tetragonal SrN2 (space group I4/mmm)
functional: HSE06
largest principal hole effective mass: 1.5 m0
m_dh*: 2.2 m0
valence band effective density of states N_v at room temperature: 8.2e+19 cm⁻³

AgCu2SbSe4 (space group I-42m)
functional: HSE06 + spin-orbit coupling
largest principal hole effective mass: 0.65 m0
m_dh*: 0.61 m0
valence band effective density of states N_v at room temperature: 1.2e+19 cm⁻³